{"formula": "zinc-blende gallium arsenide", "case": "gallium vacancy complexed with the hydrogen interstitial (V_Ga–H_i), q = -2", "xc": "DFT-r2SCAN", "q_Bader(As) for one atom 2.1 Å from the defect center [e]": -0.27, "q_Bader(As) for one atom 2.4 Å from the defect center [e]": -0.54, "average partial charge from Bader analysis of 2 arsenic atoms 2.5 Å away from the defect center [e]": -0.55, "average partial charge from Bader analysis of 3 gallium atoms 3.6 Å away from the defect center [e]": 0.66, "average partial charge from Bader analysis of 6 gallium atoms 4.0 Å away from the defect center [e]": 0.63, "average partial charge from Bader analysis of 3 gallium atoms 4.4 Å away from the defect center [e]": 0.64}